With r2SCAN, we obtain for rhombohedral Cs₅Pb₃F₁₅ (#160) a density of 5.47 g/cm³, an E_hull (compound itself excluded from the hull) of 19 meV/atom and an atomisation energy per atom of 3.74 eV per atom.

With r2SCAN+rVV10, we obtain for tetragonal LuSCl (#131) an E_form of -2.5 eV per atom.

With r2SCAN+rVV10, we obtain for hexagonal NaSiB (#194) a G of 53 GPa and a Young modulus of 127 GPa.

With HSE06, we obtain for triclinic B₄TeSe₅ (#1) a theoretical smallest direct gap of 2.39 eV and a theoretical fundamental gap including spin–orbit effects of 2.33 eV.